Q: What does harmonic transition-state theory on rev-vdW-DF2 give for the reaction cyclo[CH(O)CHCH2CH2CHCH]* + O* → cyclo[CH(O)CHCHCH2CHCH]* + OH* on Ir(100) (remark: this method missed its lab check on barriers)?
A: The log10 of the forward rate constant in s⁻¹ (200 °C, per site at unit coverages) is 2.7, the log10 of the forward rate constant in s⁻¹ (300 °C, per site at unit coverages) is 4.5, the log10 of the forward rate constant in s⁻¹ (400 °C, per site at unit coverages) is 5.7 and the log10 of the backward rate constant in s⁻¹ (300 °C, per site at unit coverages) is -0.3.

Q: What does harmonic transition-state theory on rev-vdW-DF2 give for bond cleavage in CH3CH2OH* to yield CH2CH2OH* and H* on Rh(111) with an acetylacetonate adlayer of 1.9 ligands nm⁻² (1.57 nm² cell, acac: acetylacetonate) (remark: this method missed its lab check on clean surfaces' barriers)?
A: The log10 of the forward rate constant in s⁻¹ (200 °C) is 5.5, the log10 of the forward rate constant in s⁻¹ (300 °C) is 6.6, the log10 of the forward rate constant in s⁻¹ (400 °C) is 7.4 and the log10 of the backward rate constant in s⁻¹ (300 °C, per site at unit coverages) is 6.5.